- strontium diazenide (SrN2) (space group I4/mmm): PET-OMAD-S (machine-learned potential) (remark: without LO-TO splitting) highest-frequency Γ mode without LO–TO splitting 1554 cm⁻¹